DFT results

compound	symmetry	functional	result
RbFeMo2O8	P-3, no. 147	r²SCAN+U	mean Bader basin volume (Rb) 25.6 Å³; mean Bader basin volume (Fe) 7.4 Å³; mean Bader basin volume (Mo) 11.5 Å³; mean Bader basin volume (O) 17.9 Å³
TiCoPdSn	I-4m2, no. 119	DFT-r2SCAN	mean Bader basin volume (Ti) 10.3 Å³; mean Bader basin volume (Co) 14.5 Å³; mean Bader basin volume (Pd) 18.6 Å³; mean Bader basin volume (Sn) 18.2 Å³